First-principles data

DFT-r2SCAN gives DyAgSe2 [P212121] a ⟨V_Bader⟩(Ag) of 21.7 Å^3, a ⟨V_Bader⟩(Dy) of 16.3 Å^3 and a ⟨V_Bader⟩(Se) of 30.6 Å^3. DFT-r2SCAN gives CaAg12 [I4/mmm] a ⟨V_Bader⟩(Ca) of 15.3 Å^3 and a ⟨V_Bader⟩(Ag) of 19.3 Å^3.